First-principles data

With optB88-vdW//r²SCAN+rVV10, we obtain for the reaction [C4H9S]* + MoOF4 → F* + [C4H9S]MoOF3* at a full inhibitor layer of butanethiol (bound by BuSH → C4H9S* + ½ H2; 5.9 per nm²) on Mo (110), bare (cell footprint 1.54 nm²) (remark: not checked against measurements) a ΔEr for forming the adsorbed products from the non-interacting reactants of -0.34 eV and a ΔE, separated reactants → separated products of 1.96 eV. With r²SCAN with semicore states, we obtain for a Zn atom (bonded to 4 O at 1.90 to 2.06 Å) in a-InGaZnO4 at a low density of 5.24 g/cm³ (quenched, defect-free, sample ID 2) (remark: such values missed their lab check; a learned potential made the glass) a C_Q (e²qQ/h) of ⁶⁷Zn of -20.9 MHz. Calculations on B on Si's site next to P on Si's site in β-Si3N4 (space group P63/m) (charge -1, spin 1/2, about C1 symmetry, nucleus: Si with 4 N at 1.73 to 1.74 Å, 4.89 Å from the atom with the most spin) with DFT-HSE06 (remark: this charge is never the stable one; the isotropic part lacks core polarization) yield a ²⁹Si A-tensor principal component of least magnitude of -31.4 MHz, a ²⁹Si A-tensor principal component of second-largest magnitude of -31.5 MHz and a silicon-29 hyperfine interaction along the principal axis of strongest coupling of -36.9 MHz. With DFT-r2SCAN, we obtain for interstitial V in amorphous Ti37Al27C36 (relaxed from the largest voids, site-averaged) (remark: a learned potential made the glass) a μ(V) at the equilibrium site of 0.7 Bohr magnetons and a shortest V–X distance (X = any atom), relaxed geometry of 2.04 angstrom. Calculations on a Si atom (in C6H16NSi; bonded to 2 H and N, and to O of the surface) of reacted SiH3(NiPr2) (split into C6H16NSi (on O) and H (on Hf)) on bare (-111) surface of monoclinic HfO2 (coverage 0.76 × 10¹⁴ cm⁻²) with r²SCAN+rVV10 (remark: other products may be lower) yield a min. Si-H bond distance of 1.48 angstrom, a d_max(Si–H) of 1.50 angstrom, an internuclear distance of the silicon-nitrogen bond of 1.73 angstrom, a bond length between adsorbate Si and surface O of 1.65 angstrom and a height h above the top non-H atom of the adsorbate-free slab of 1.4 angstrom. With DFT-r2SCAN, we obtain for magnesium-doped HfO2, monoclinic P21/c polymorph, 3.12% cation-site substitution, 1.56% of O sites vacant as compensation (film constrained in plane to the (001) net of the polar phase, biaxially strained by 0%, own lowest-energy orientation, alloy modeled by one Hf31MgO63 SQS) (remark: not checked against measurements) a calculated band gap Eg (counting any defect levels) of 4.56 eV. Calculations on the reaction Mo(CO)2(N2)(g) + e⁻ → Mo(CO)(N2)(g) + CO⁺(g) + 2e⁻ with CCSD(T)//ωB97X-D3(BJ) (remark: not checked against measurements; some of this molecule's thresholds have a large triples correction; a ground state's spin is unsure) yield a 0 K thermochemical threshold energy of 16.28 eV. With r²SCAN+rVV10, we obtain for a Cl atom (bonded to Si, and to Ni of the surface) of intact adsorbed SiMe3Cl on clean NiSi(010) surface (indexed in Pnma with b as the shortest axis) (coverage 0.89 × 10¹⁴ cm⁻²) (remark: the thin slab distorts; the surface is metastable, as it has a lower form; at best metastable, as a reacted form is lower) an internuclear distance of the chlorine-silicon bond of 2.13 angstrom, a bond length between adsorbate Cl and surface Ni of 2.44 angstrom and a height h above the top non-H atom of the adsorbate-free slab of 2.5 angstrom. With PBEsol ΔSCF on r²SCAN+rVV10 geometries, we obtain for a Cl atom (in Cl3HTa; bonded to Ta; Cl-Ta 2.35 Å; one of 2 alike) of the adsorbed product of the step O-TaCl4* + SiH4 → O-TaHCl3* + SiH3Cl (earlier: TaCl5 binds at O-H and loses Cl as HCl) on (101) surface of α-cristobalite SiO2 with a single-silanol density of 4.9 nm⁻² (coverage 0.61 × 10¹⁴ cm⁻²) (remark: not checked against measurements; the product may have lower forms) a Cl 2p3/2 CLS w.r.t. site-averaged Ta-bound Cl in TaCl5(g) of -1.04 eV. Calculations on the band of the antisymmetric C-H stretch of CH3 bonded to Si (2 modes per cell) at the reacting site before the step Cl* + SiMe3* → SiMe3Cl (earlier: SiMe3Cl dissociates at its bond to Cl) on Ru(0001) with no preadsorbed species (cell covering 1.0 square nanometres) with DFT-PBEsol yield an average length of the stretching bonds of 1.103 angstrom. Calculations on the reaction Al(CH2CHCH2)(CH3)2* → Al(CH3)2* + CH2CHCH2* on Al/Ir-terminated IrAl(110) with rev-vdW-DF2 yield an Al-C separation at the saddle point for the dissociating bond of 3.01 angstrom, a ν‡ (magnitude of the imaginary frequency, fixed slab) of 129 cm-1, a net adsorbate charge at the transition state from Bader analysis of 0.30 e and an E_ZPE(TS) − E_ZPE(IS) of -0.04 eV. Calculations on substitutional Be on the Al site (Be(Al)) in aluminum antimonide with HSE06 + a hydrogenic model with r²SCAN's band mass (remark: spin-orbit coupling matters here, and is left out; not checked against measurements) yield an acceptor ionization energy (0/1-) of 0.06 eV and a (0/1-) CTL below the CBM of 1.70 eV.